Calculations on intermetallic Y₂Cu₂Ga (C2/c) with DFT (r2SCAN) yield a reflectance at a wavelength of 450 nm of 43 %, a reflectance at a wavelength of 550 nm of 62 %, a reflectance at a wavelength of 633 nm of 65 % and a reflectance at a wavelength of 650 nm of 65 %.

With DFT (r2SCAN), we obtain for intermetallic La₂Co (C2/m) a reflectance at a wavelength of 450 nm of 58 %, a reflectance at a wavelength of 550 nm of 58 %, a reflectance at a wavelength of 633 nm of 57 % and a reflectance at a wavelength of 650 nm of 56 %.

Calculations on intermetallic SrPdCu₂Ga₄ (R-3m) with DFT (r2SCAN) yield a reflectance at a wavelength of 450 nm of 46 %, a reflectance at a wavelength of 550 nm of 53 %, a reflectance at a wavelength of 633 nm of 64 % and a reflectance at a wavelength of 650 nm of 65 %.

Calculations on intermetallic Ca₂Ag₁₂Ga₅ (R-3m) with DFT (r2SCAN) yield a reflectance at a wavelength of 450 nm of 64 %, a reflectance at a wavelength of 550 nm of 76 %, a reflectance at a wavelength of 633 nm of 79 % and a reflectance at a wavelength of 650 nm of 79 %.